First-principles data

At the r²SCAN level, Pd$_4$Ti$_3$P$_4$ (Pm) shows a reflectance (450 nm) of 49 %, a reflectance (550 nm) of 52 %, a reflectance (633 nm) of 53 % and a reflectance (650 nm) of 53 %.
At the r²SCAN level, AlGaIrNi (P4mm) shows a reflectance (450 nm) of 37 %, a reflectance (550 nm) of 42 %, a reflectance (633 nm) of 51 % and a reflectance (650 nm) of 55 %.
According to r²SCAN, RhMoP$_2$ (P6$_3$/mmc) has a reflectance (450 nm) of 52 %, a reflectance (550 nm) of 53 %, a reflectance (633 nm) of 49 % and a reflectance (650 nm) of 48 %.
According to r²SCAN, Pt$_8$LaCa$_3$ (R3m) has a reflectance (450 nm) of 51 %, a reflectance (550 nm) of 58 %, a reflectance (633 nm) of 57 % and a reflectance (650 nm) of 58 %.